Simulation summary

compound	system	functional	remark	energy of the heaped or upright form less the flat-lying form [eV]
Ru cluster (n = 3) deposited on α-cristobalite SiO2(101) with 4.9 Q³ (single) silanols per nm²	unreacted with the surface	PBEsol	the same calculation in r2SCAN+rVV10 missed its lab check; may include a change of the surface itself; rests on an intact structure that is metastable against reacting with the surface; the flat form isn't level	0.10
a 6-atom Ir cluster on bare α-Al2O3(0001)	unreacted with the surface	PBEsol	the same calculation in r2SCAN+rVV10 missed its lab check; the flat form isn't level	-0.08
Bi_5 on clean distorted-cubic TaN(100)	unreacted with the surface	RPBE	the same calculation in r2SCAN+rVV10 missed its lab check; a larger cell may hold a lower, longer shape; a soft, vacancy-free slab, unlike the real crystal	0.68
W5 cluster adsorbed on the clean (-111) surface of monoclinic HfO2	unreacted with the surface	PBEsol	the same calculation in r2SCAN+rVV10 missed its lab check; rests on an intact structure that is metastable against reacting with the surface	-1.30
a 4-atom Sn cluster on bare TiN(100)	unreacted with the surface	PBEsol	the same calculation in r2SCAN+rVV10 missed its lab check	1.04
Ir_2 cluster adsorbed on Mo(110)	unreacted with the surface	PBEsol	the same calculation in r2SCAN+rVV10 missed its lab check	4.59
Pd_6 cluster adsorbed on Co(0001)	unreacted with the surface	RPBE	the same calculation in r2SCAN+rVV10 missed its lab check; a larger cell may hold a lower, longer shape	1.15
supported Cu_4 cluster on bare GaN(10-10)	unreacted with the surface	r2SCAN+rVV10	this method missed its lab check; the flat form isn't level	0.64
a 4-atom Ta cluster on monolayer WSe2	unreacted with the surface	rev-vdW-DF2	the same calculation in r2SCAN+rVV10 missed its lab check	-1.01
cluster of 6 gold atoms on the ruthenium (0001) surface with a quarter monolayer of oxygen ordered (2×2) in hcp hollow sites	unreacted with the surface	PBEsol	the same calculation in r2SCAN+rVV10 missed its lab check; a larger cell may hold a lower, longer shape	0.21
copper cluster (n = 3) on a graphene support	unreacted with the surface	PBEsol	the same calculation in r2SCAN+rVV10 missed its lab check	-0.58
cluster of 4 Bi atoms on a MoS2 monolayer	unreacted with the surface	r2SCAN+rVV10	this method missed its lab check; the flat form isn't level	-1.47